DFT (r2SCAN) predicts that orthorhombic SrGeO₂ (Pmmn) has an enthalpy of formation of -2.25 eV per atom.
PET-OMat-S (machine-learned potential) predicts that ZnIn2Se4 (Fd-3m) has an enthalpy of formation of -0.54 eV per atom.
DFT (PBEsol) predicts that orthorhombic NiRh₂ (Immm) has an enthalpy of formation of 0.03 eV per atom.
PET-OMat-S (machine-learned potential) gives tetragonal Ca₂PtGaN (P4/mmm) an enthalpy of formation of -0.56 eV per atom.